DFT results

Compound; System; Functional; Remark; Result
amorphous In-Ga-Zn-O (In:Ga:Zn = 3:1:1); "In atom (bonded to 5 O; 2.83 Å from the defect) at an O vacancy (charge 0; the missing O was bonded to 4 In; nearest metals In at 1.9 Å, In at 2.3 Å, In at 2.6 Å, In at 2.6 Å and In at 2.8 Å)"; LAK on r2SCAN geometries; "such values missed their lab check, which had only other elements; a learned potential made the glass; it may ionize in a larger cell"; C_Q(¹¹⁵In) -240 MHz
amorphous In-Ga-Zn-O (In:Ga:Zn = 5:1:3); "In atom (bonded to 5 O; 3.52 Å from the defect) at an O vacancy (charge 0; the missing O was bonded to 2 In and 2 Zn; nearest metals Zn at 1.5 Å, In at 1.9 Å, In at 2.0 Å, Zn at 2.9 Å and Zn at 3.5 Å)"; LAK on r2SCAN geometries; "such values missed their lab check, which had only other elements; a learned potential made the glass; the structure isn't a minimum in HSE06; the sign means little, as η is near 1"; C_Q(¹¹⁵In) -146 MHz
amorphous In-Ga-Zn-O (In:Ga:Zn = 1:2:1); "In atom (bonded to 4 O; to 5 O without the defect; 3.40 Å from the defect) at an O vacancy (charge 0; the missing O was bonded to 1 In, 1 Ga and 1 Zn; nearest metals In at 1.3 Å, Ga at 1.7 Å, Zn at 3.2 Å, In at 3.4 Å and Zn at 3.5 Å)"; r²SCAN; "such values missed their lab check, which had only other elements; a learned potential made the glass; includes a lasting rearrangement of the glass"; "C_Q(¹¹⁵In) -210 MHz; asymmetry η_Q of the quadrupole coupling tensor 0.86"
amorphous In-Ga-Zn oxide (In:Ga:Zn = 2:3:1); "In atom (bonded to 6 O; to 5 O without the defect; 2.66 Å from the defect) at interstitial H (charge -1; as a hydroxyl; nearest metals In at 2.6 Å, In at 2.7 Å, In at 2.7 Å, In at 2.8 Å and In at 2.9 Å)"; HSE06 on r2SCAN geometries; "such values missed their lab check, which had only other elements; a learned potential made the glass; it may ionize in a larger cell; metals trap two of the electrons, and in HSE06 such forms are almost never as stable as charge +1; includes a lasting rearrangement of the glass"; C_Q(¹¹⁵In) 177 MHz
amorphous In-Ga-Zn-O (In:Ga:Zn = 5:1:6); In atom (bonded to 6 O at 2.08 to 2.35 Å), quenched sample no. 7, free of defects; r²SCAN; "such values missed their lab check, which had only other elements; a learned potential made the glass"; "C_Q(¹¹⁵In) -199 MHz; asymmetry η_Q of the quadrupole coupling tensor 0.40"
amorphous In-Ga-Zn-O (In:Ga:Zn = 3:2:1); "In atom (with a share of the trapped electrons; neighbours O at 2.14, 2.19, 2.20 and 2.29 Å; nearest metal Ga at 2.58 Å; 1.57 Å from the defect) at an O vacancy (charge 0; the missing O was bonded to 1 In, 2 Ga and 1 Zn; nearest metals In at 1.6 Å, Ga at 1.6 Å, Ga at 2.7 Å, Zn at 3.1 Å and Ga at 3.2 Å)"; HSE06 on r2SCAN geometries; "such values missed their lab check, which had only other elements; a learned potential made the glass; the structure isn't a minimum in HSE06"; "C_Q(¹¹⁵In) -173 MHz; asymmetry η_Q of the quadrupole coupling tensor 0.55"
amorphous In-Ga-Zn-O (In:Ga:Zn = 4:1:1); "In atom (bonded to 6 O; to 5 O without the defect; 3.92 Å from the defect) at an O vacancy holding one H (charge -1; as H on metal; the missing O was bonded to 4 In; nearest metals In at 1.9 Å, In at 1.9 Å, In at 2.2 Å, In at 2.7 Å and In at 3.9 Å)"; HSE06 on r2SCAN geometries; "such values missed their lab check, which had only other elements; a learned potential made the glass; it may ionize in a larger cell; metals trap two of the electrons, and in HSE06 such forms are almost never as stable as charge +1"; C_Q(¹¹⁵In) -205 MHz
In-Zn-O in the amorphous phase (In:Zn at. ratio 1:1); In atom (bonded to 6 O at 2.13 to 2.32 Å), quenched sample no. 7, free of defects; r²SCAN; "such values missed their lab check, which had only other elements; a learned potential made the glass"; "C_Q(¹¹⁵In) -151 MHz; asymmetry η_Q of the quadrupole coupling tensor 0.78"
In-Zn-O in the amorphous phase (In:Zn at. ratio 2:1); "In atom (bonded to 6 O; 3.46 Å from the defect) at an O vacancy (charge +2; the missing O was bonded to 3 In; nearest metals In at 2.4 Å, In at 2.5 Å, Zn at 2.8 Å, In at 3.2 Å and In at 3.4 Å)"; HSE06 on r2SCAN geometries; "such values missed their lab check, which had only other elements; a learned potential made the glass"; C_Q(¹¹⁵In) -155 MHz
In-Ga-O in the amorphous phase (In:Ga at. ratio 3:1); "In atom (bonded to 6 O; 3.66 Å from the defect) at interstitial H (charge +1; as a hydroxyl; nearest metals Ga at 2.5 Å, In at 2.6 Å, In at 2.9 Å, In at 3.0 Å and In at 3.1 Å)"; r²SCAN; "such values missed their lab check, which had only other elements; a learned potential made the glass; the sign means little, as η is near 1"; "C_Q(¹¹⁵In) -334 MHz; asymmetry η_Q of the quadrupole coupling tensor 0.90"
amorphous In-Ga-Zn oxide (In:Ga:Zn = 10:1:1); In atom (bonded to 5 O at 2.07 to 2.22 Å), defect-free, quenched sample 5; r²SCAN; "such values missed their lab check, which had only other elements; a learned potential made the glass"; "C_Q(¹¹⁵In) 171 MHz; asymmetry η_Q of the quadrupole coupling tensor 0.74"
In-Ga-O in the amorphous phase (In:Ga at. ratio 2:1); "In atom (with a share of the trapped electrons; neighbours O at 2.14, 2.20 and 2.38 Å; nearest metal In at 3.33 Å; 2.53 Å from the defect) at interstitial H (charge -1; as a hydroxyl; nearest metals Ga at 2.4 Å, In at 2.5 Å, In at 2.7 Å, In at 2.9 Å and In at 3.0 Å)"; r²SCAN; "such values missed their lab check, which had only other elements; a learned potential made the glass; the structure isn't a minimum in HSE06; it may ionize in a larger cell; metals trap two of the electrons, and in HSE06 such forms are almost never as stable as charge +1; the sign means little, as η is near 1"; "C_Q(¹¹⁵In) -257 MHz; asymmetry η_Q of the quadrupole coupling tensor 0.92"